Calculated properties

When an ultrathin sheet of GeSc<sub>2</sub>Se<sub>4</sub> is calculated with DFT-LDA (remark: doubtful), the electron work function is 5.4 eV.
When an ultrathin sheet of SnGeSb<sub>4</sub>Se<sub>8</sub> is calculated with GGA-PBEsol (remark: doubtful), the electron work function is 5.4 eV.
We ran GGA-PBEsol on a sheet of WSnSeS3 (remark: doubtful) and found that its electron work function is 5.4 eV.
We ran r²SCAN+rVV10 on an ultrathin sheet of ordered MoSe<sub>0.75</sub>Te<sub>1.25</sub> (remark: doubtful) and found that its electron work function is 5.2 eV.